DFT results

According to r2SCAN+rVV10, the reaction OH* + benzotriazole → C6H4N3* + H2O on a-HfO2 with a surface OH coverage of 6.7 per nm² (supercell area of 1.19 nm²) (remark: one patch of a glass that a learned potential made; other bonds change too) has a product-state length of the newly formed Hf–N bond of 2.33 Å.